Zn3GeO4 in #160, biaxial ε_∥ = +0.5%, (0001) plane / r²SCAN+rVV10 / V/N: 12.1 Å3/atom
ordered Ga0.5Al0.5P in #156, uniaxial [1-100] strain of -1% / r2SCAN / ΔE vs. the undeformed cell: 0.921 meV atom⁻¹ / applied uniaxial stress (σ > 0 for tension): -1.440 GPa
ordered Ge0.75Si0.25 in #156 / HSE06 / calculated band-gap energy: 0.62 eV
Sb2SeTe2, atomically thin sheet, +1.5% uniaxial strain along the shortest lattice vector / PBE0@PBE (remark: doubtful) / ionisation energy: 5.55 eV
PdAu in #166, biaxial ε_∥ = +0.75%, (10-10) plane / r2SCAN / calculated band-gap energy: 0.00 eV
HfMn6Sn6 in #191, uniaxial [0001] strain of +1.5% / PBE / total magnetic moment per atom: 0.99 Bohr magnetons per atom
MgZn2O3 in #11 / SevenNet-0+D3(BJ) (machine-learned potential) / E_form: -1.89 eV/atom
InGa4AlSb6 in #8 / LDA / E_form: -0.14 eV/atom
W2ZrN3 in #71 / PBEsol / E_form: -0.65 eV/atom
PdTe in #166 / MACE-MPA-0 (machine-learned potential) (remark: doubtful: it includes the strain energy of another functional's geometry) / E_form: -0.29 eV/atom; vs experiment: PdTe (P63/mmc): formation enthalpy = -9 kcal/mol (298 K)
Sr2TiPbO6 in #225 / PBE (remark: doubtful) / directional harmonic mean hole mass ⟨1/m_h*⟩⁻¹: 1.184 m_e
CsTlSnF6 in #156 / HSE06@PBE / calculated minimum direct band gap: 6.451 eV